DFT results

## La3 Pd4 [R-3, #148], (14-50) slab
RPBE results
remark: on (14−50), next to La
ΔE‡(O2* dissociation, RPBE): 0.022 eV

## Mn3Pd5 [Cmmm], (221) surface
RPBE results
remark: on (221), next to Mn and Pd
ΔE‡(O2* dissociation, RPBE): 0.096 eV
E_ads(dissociated O2, adjacent fragments, RPBE): -3.01 eV

## Pd4Ag3 [Immm], (110) surface
RPBE results
remark: on (110), next to Ag and Pd
ΔE‡(O2* dissociation, RPBE): 1.07 eV
dissociative adsorption barrier of gas-phase O2 (RPBE): 0.71 eV
E_ads(dissociated O2, adjacent fragments, RPBE): -0.71 eV
RPBE energy of the O2 dissociation transition state relative to the gas-phase molecule and clean surface: 0.711 eV

## Er1 Ga1 Pd1 [Pnma, #62], (101) slab
RPBE results
remark: on (101), next to Er
ΔE‡(O2* dissociation, RPBE): 0.002 eV

## Pd6B [C2/c], (101) surface
RPBE results
remark: on (101), next to Pd
ΔE‡(O2* dissociation, RPBE): 0.25 eV
E_ads(dissociated O2, adjacent fragments, RPBE): -1.28 eV

## Ga3 Pt2 [P-3m1, #164], (01-11) slab
RPBE results
remark: on (01−11), next to Ga and Pt
ΔE‡(O2* dissociation, RPBE): 0.403 eV
E_ads(dissociated O2, adjacent fragments, RPBE): -1.99 eV